First-principles data

With LAK on r²SCAN geometries, we obtain for an O atom (neighbours Ga at 1.85 Å (which has 4 O), In at 2.16 Å (6 O), In at 2.24 Å (6 O), Zn at 2.30 Å (4 O); 2.74 Å from the defect) at interstitial H (charge 0; as H on metal; nearest metals Zn at 1.8 Å, In at 2.7 Å, In at 3.0 Å, Zn at 3.4 Å and Zn at 3.5 Å) in a-InGaZnO₄ (low density, 5.24 g/cc) (remark: a learned potential made the glass; this form is never the stable one in HSE06) a s contribution to the local spin moment in the PAW sphere of 0.003 electrons and a l = 1 projected spin population in the atom's PAW augmentation sphere of 0.060 electrons.
With r²SCAN+rVV10, we obtain for Cu_4/InP(110) (clean surface) (minimum-energy configuration found, non-reacted with the surface) (remark: this method missed its lab check; an atom lies within the surface; rests on an intact structure that is metastable against reacting with the surface) an E_form per atom (vs. bulk metal) of 0.85 eV, an E_b = (E_slab + n E_atom − E_cluster/slab)/n of 3.29 eV and an E_2 + E_2 − E_N (adsorbed clusters, N the total number of atoms) of 0.35 eV.
Calculations on the reaction MoCl5 → MoCl4* + Cl* on wurtzite CoO(0001) with 5.7 bridging OH per nm² (a model of cobalt's native oxide) (1.40 nm² cell) with optB88-vdW//r²SCAN+rVV10 (remark: r2SCAN+rVV10 missed its lab check on barriers; a higher saddle may lie on the way; a lower path may exist; other bonds change too; this method nearly closes the oxide's gap) yield a TS energy relative to separated reactants of -3.96 eV.
With r2SCAN, we obtain for an O atom (neighbours In at 2.15 Å (which has 5 O), In at 2.18 Å (5 O), In at 2.21 Å (6 O), In at 2.22 Å (5 O); 2.6 Å from the defect) at an O vacancy (charge +1; the missing O was bonded to 3 In and 1 Zn; nearest metals In at 2.0 Å, Zn at 2.1 Å, In at 2.3 Å, In at 2.3 Å and In at 3.7 Å) in amorphous oxide with a metal composition of In:Ga:Zn = 2:1:1 (remark: a learned potential made the glass; it may ionize in a larger cell; this form is never the stable one in HSE06) a s contribution to the local spin moment in the PAW sphere of 0.009 electrons and a l = 1 projected spin population in the atom's PAW augmentation sphere of 0.027 electrons.
Calculations on the reaction [C5H7O2]* + Ru(tmm)(CO)3 → [C5H7O2]Ru(tmm)(CO)2* + CO (Ru(tmm)(CO)3 = tricarbonyl(trimethylenemethane)ruthenium) at a full inhibitor layer of acetylacetone (enol) (bound by Hacac → C5H7O2* + ½ H2; 3.4 per nm²), less one molecule per cell, on bare TiN(100) surface (1.78 nm² supercell) with rev-vdW-DF2//r²SCAN+rVV10 (remark: not checked against measurements; a structure isn't fully relaxed; from a constrained structure, not a true saddle; its electronic state is in doubt) yield an energy barrier with respect to the adsorbed state of 2.66 eV.
With r2SCAN, we obtain for a substitutional vanadium impurity at the Ti site in titanium disilicide in Fddd (a < b < c) (remark: not checked against measurements) a ΔE_f relative to the most stable V site (Ti-rich limit set by E_f = 0 for a native defect) of 0.00 eV, a ΔE_f relative to the most stable V site (Si-rich limit set by E_f = 0 for a native defect) of 0.00 eV and a relative formation energy of V (most stable site = 0) at chemical potentials midway between the two limits of 0.00 eV.
With r²SCAN+rVV10, we obtain for antipolar orthorhombic (Pbca) Hf0.5Zr0.5O2 with Mg on 3.12% of the cation sites and compensating vacancies on 1.56% of the O sites (clamped to the polar phase's (111) plane at -1% biaxial strain, in its own lowest orientation, one quasi-random Zr16Hf15MgO63 cell) a mean Bader charge on Mg atoms of 1.77 e, a mean Bader charge on Hf atoms of 2.72 e, a mean Bader charge on Zr atoms of 2.69 e and a mean Bader charge on O atoms of -1.36 e.
Calculations on the mean spectrum of 8 random O atoms in amorphous In-Zn oxide (In:Zn = 1:1) (defect-free, quenched sample 3, 1 eV broadening, energy scale calibrated to ZnO's measured peak) with r²SCAN with a full core hole (remark: not checked against measurements; a learned potential made the glass) yield an absolute height of the 1st of 2 peaks in the oxygen K-edge absorption spectrum of 0.99 Mb and a cross section at the 2nd of 2 maxima in the O K-edge NEXAFS of 0.83 Mb.
With PBEsol ΔSCF on r²SCAN+rVV10 geometries, we obtain for a Ru atom (in C8H10O2Ru; bonded to 6 C, and to 2 W of the surface) of reacted tricarbonyl(2,3-dimethylbutadiene)ruthenium (split into C8H10O2Ru (on W) and CO (on W)) on bare W(110) surface (surface coverage 0.88 nm⁻²) (remark: not checked against measurements; other products may be lower; less sure for a transition metal in a compound) a core-level Ru 3d5/2 binding-energy shift (relative to Ru bonded to 7 C in gaseous Ru(dmbd)(CO)3, after adding the adsorbate-free surface's work function) of -2.00 eV.
With B2GP-PLYP-D3(BJ)//ωB97X-D3(BJ), we obtain for the gas-phase dissociative ionization e⁻ + Re(NMe2) → Re + NMe2⁺ + 2 e⁻ (remark: not checked against measurements; a ground state's spin is unsure; the ion is taken intact, though it has a lower isomer) an E_th (thermochemical, 0 K) of 11.14 eV.
Calculations on a Cu_Co center in fcc cobalt metal with RPBE (remark: this method missed its lab check) yield a relaxation volume ΔV_rel of 1.0 Å3, a formation energy sensitivity to equibiaxial tensile strain in the (111) plane, ∂E_form/∂ε of -18 meV/% and a dE_f/dε (uniaxial stress ∥ [100], tensile ε > 0) of -3 meV/%.
Calculations on the reaction Ni(CH2CCH2)(Cp)* → Ni(Cp)* + CH2CCH2* on Si-terminated NiSi2(111) with RPBE//rev-vdW-DF2 (remark: the barrier may be far too high, as the path may not begin at the reactant's lowest pose) yield a transition-state energy relative to the adsorbed reactant of 0.66 eV.
Calculations on the gas-phase dissociative electron attachment e⁻ + Co(CO)(NO)(CNMe) → Co(CO)(NO) + CNMe⁻ (as loosely held pieces) (CNMe: methyl isocyanide) with PBE0-D3(BJ)//ωB97X-D3(BJ) (remark: not checked against measurements) yield an E_th (thermochemical, 0 K) of 1.96 eV.
With r2SCAN, we obtain for a Ge_Hf center in ordered Hf₀.₅Zr₀.₅O₂ in Pc (polar orthorhombic phase, alternating Hf/Zr (001) layers, charge state -2) (remark: such values missed their lab check, which had only other elements) a Zr 3d binding-energy shift from the defect-free crystal in the initial-state approximation (average of 2 atoms 3.4 Å from the defect center) of -0.34 eV, a Zr 3d binding-energy shift from the defect-free crystal in the initial-state approximation (average of 2 atoms 3.5 Å from the defect center) of -0.32 eV, an initial-state shift in Hf 4f core-electron binding energy (ΔCEBE) from its perfect-crystal value, for a single atom 3.6 Å from the defect center of -0.31 eV, a Zr 3d binding-energy shift from the defect-free crystal in the initial-state approximation (average of 2 atoms 3.6 Å from the defect center) of -0.36 eV, a Hf 4f binding-energy shift from the defect-free crystal in the initial-state approximation (average of 2 atoms 3.7 Å from the defect center) of -0.47 eV and an initial-state shift in Zr 3d core-electron binding energy (ΔCEBE) from its perfect-crystal value, for a single atom 4.0 Å from the defect center of -0.41 eV.
Calculations on gaseous Al(NEtMe)2 (name: bis(ethylmethylamido)aluminium) with binary-encounter-Bethe (BEB) theory on Hartree-Fock orbitals with an ωB97M-V threshold (remark: not checked against measurements) yield an electron-impact ionisation rate coefficient for Maxwellian electrons at kT = 2 eV of 1.1e-15 m³/s, an electron-impact ionisation rate coefficient for Maxwellian electrons at kT = 3 eV of 6.3e-15 m³/s, an electron-impact ionisation rate coefficient for Maxwellian electrons at kT = 5 eV of 3.4e-14 m³/s and an electron-impact ionisation rate coefficient for Maxwellian electrons at kT = 10 eV of 1.7e-13 m³/s.
With r²SCAN-D4/SMD//B3LYP-D4, we obtain for the solution-phase reaction H₃PO₄ + SiH₃(NHSiH₃) → SiH₃(NH₂) + P(O)(OH)₂(OSiH₃) (solvent: water) (undissociated species, c = 1 mol/L, pure H2O as implicit solvent only) (remark: checked against only a few measurements) a Δ_rG(25 °C) of -27.1 kJ mol⁻¹.
Calculations on the model's only O atom bonded to one H and one Si in the amorphous SiO2 in a stack of SiO₂/Si(001) with PBEsol on HSE06 geometries (remark: atoms' shifts narrowly missed their lab check; one small model of the interface) yield an O 1s initial-state CLS with respect to the average line position in the a-SiO₂ interior of -0.42 eV.
With r²SCAN + Kubo-Greenwood on PBEsol geometries, we obtain for H randomly substituted for N in ditungsten nitride in I4₁/amd (concentration 9% on the nitrogen sublattice, 3.1 per 100 sites overall, frozen ions, orientationally averaged) (remark: not checked against measurements) a ρ_res of 35.8 μΩ cm and a residual electrical resistivity normalized by defect concentration of 11 μΩ cm per % of sites.
Calculations on the Mg_Co defect 0.9 Å beneath the Co/Si-terminated (100) surface of CoSi (magnesium relaxes away from the ideal site) with BEEF-vdW on rescaled rev-vdW-DF2 geometries (remark: the same calculation in rev-vdW-DF2 missed its lab check on pure metals; the clean slab may be magnetic) yield an E_sub (Mg from Mg(s), Co to FM Co(s)) of 0.76 eV.
Calculations on the reaction La* + F* + CH3COOH(g) → La(CH3COO)* + HF(g) at a top La atom (originally bonded to 9 F) on LaF₃ (0001) (1.33 nm² surface cell) with rev-vdW-DF2//r²SCAN+rVV10 (remark: not checked against measurements) yield a ΔE of ligand uptake of 0.00 eV.
Calculations on a C atom (bonded to 3 H and N; one of 8 alike) of intact adsorbed Mo(NMe2)4 on amorphous Si₃N₄ with NH₂ and NH surface densities of 4.3 and 4.3 nm⁻², respectively (surface coverage 0.86 nm⁻²) with PBEsol ΔSCF on r²SCAN+rVV10 geometries (remark: its lab check passed, but had no case like this; one small patch, and a learned potential made the glass; the surface is metastable, as it has a lower form; partly dissociated, with a bond stretched by over 18%; a bond of the surface opens) yield a C 1s BE (vs. E_vac of the adsorbate-free surface, one-point calibration to experiment) of 289.85 eV.
Calculations on an O atom (bonded to 2 Ga; to 3 Ga without the defect; 2.14 Å from the defect) at interstitial H (charge +1; as a hydroxyl; nearest metals Ga at 2.5 Å, Zn at 2.7 Å, In at 2.8 Å, Ga at 3.4 Å and Ga at 3.4 Å) in amorphous oxide with a metal composition of In:Ga:Zn = 1:3:2 with r2SCAN (remark: not checked against measurements; a learned potential made the glass; without the cell's charged background, about 0.2 eV higher per unit of positive charge; with the core hole its sign may differ) yield an initial-state chemical shift of the O 1s binding energy from its mean in the defect-free film of -0.58 eV and an initial-state O 1s core-level binding energy shift relative to the same atom in the defect-free structure of -0.26 eV.
With B2GP-PLYP-D3(BJ)//ωB97X-D3(BJ), we obtain for dissociative electron attachment to gas-phase C₂F₅Cl producing CF₂Cl⁻ and CF₃ (parent molecule: chloropentafluoroethane) (remark: not checked against measurements) an E_th (thermochemical, 0 K) of 1.88 eV.
With r2SCAN, we obtain for vanadium (V, which isn't a vacancy) on Zr's site in monoclinic ZrO2 in P21/c (charge +1, atom: O with 3 Zr at 2.06 to 2.14 Å, 2.8 Å from the defect) a QTAIM atomic charge of O in the ground state of -1.30 e and a Bader charge difference Δq of O (defective minus pristine crystal) of 0.06 e.